| crystal | case | theory | remark | result |
|---|---|---|---|---|
| amorphous InGaZnO$_{4}$ | O atom (bonded to 2 In and 1 Ga at 1.82 to 2.16 Å), defect-free quenched configuration #2 | HSE06 on r2SCAN geometries | such values missed their lab check; a learned potential made the glass | ¹⁷O C_Q 3.99 MHz |
| surface reaction cyclo[CCHCHCHCH](a) → CHCHCHCHC(a) on the Ir(111) facet | - | rev-vdW-DF2 | - | transition-state C–C bond length for the bond being broken 2.00 angstrom; TS imaginary mode frequency with a frozen slab (absolute value) 359 1/cm; net adsorbate charge at the transition state from Bader analysis -0.39 e; ZPE(TS) − ZPE(reactant state) -0.06 eV |